Task: estimate the RPA@r²SCAN result for hexagonal CaRh3Ge2 (P6/mmm).
Answer: formation energy -0.69 eV per atom

Q: What does PET-OMat-S (machine-learned potential) give for orthorhombic Cs2SnBrCl3I2 (Amm2)?
A: The formation energy is -1.43 eV per atom.

Task: estimate the AM05 result for hexagonal Co2In (P63/mmc) (remark: doubtful: it includes the strain energy of another functional's geometry).
Answer: formation energy 0.33 eV per atom

Q: What does DFT (PBEsol) give for hexagonal RhCo6Pt (P-6m2)?
A: The formation energy is -0.02 eV per atom.

Task: estimate the DFT (r2SCAN) result for tetragonal Ti8W (I4/mmm).
Answer: formation energy 0.09 eV per atom

Task: estimate the rVV10 result for triclinic C14H12N2O4 (P-1).
Answer: formation energy -0.33 eV per atom

Q: What does rev-vdW-DF2 give for GeTeSe (P-3m1)?
A: The formation energy is -0.02 eV per atom.

Q: What does MACE-MPA-0 (machine-learned potential) give for orthorhombic Ti3Rh6In2Sn (Immm)?
A: The formation energy is -0.71 eV per atom.

Task: estimate the DFT (r2SCAN) result for tetragonal YSc4Mn5 (P4/mmm) (remark: doubtful: it includes the strain energy of another functional's geometry).
Answer: formation energy 0.08 eV per atom

Q: What does PET-OMat-S (machine-learned potential) give for mu-Mo6Co7?
A: The formation energy is -0.03 eV per atom.

Q: What does DFT (PBEsol) give for orthorhombic NbCoGe (Pnma)?
A: The formation energy is -0.55 eV per atom.

Task: estimate the DFT (r2SCAN) result for Ba2Rh2Zn (C2/c).
Answer: formation energy -0.31 eV per atom

Q: What does MACE-MPA-0 (machine-learned potential) give for Fe2Pd3Ni3 (Pmmm)?
A: The formation energy is -0.05 eV per atom.

Q: What does DFT (PBEsol) give for triclinic Cu4P3Te4 (P-1)?
A: The formation energy is -0.03 eV per atom.

Task: estimate the DFT-LDA result for trigonal Si3C2Sn (P3m1) (remark: doubtful: it includes the strain energy of another functional's geometry).
Answer: formation energy 0.46 eV per atom

Q: What does DFT (r2SCAN) give for HgAs2 (Pna21)?
A: The formation energy is 0.03 eV per atom.